crystal; system; method; remark; result
amorphous TeO2; interstitial N; HSE; "this method missed its lab check; a learned potential made the glass"; std. dev. over sites, vertical level vs. VBM, 0 → -1 0.38 eV
non-crystalline N40O20Si40; F atom occupying a N site; HSE; "this method missed its lab check in oxides; a learned potential made the glass"; std. dev. over sites, vertical level vs. VBM, +1 → 0 0.46 eV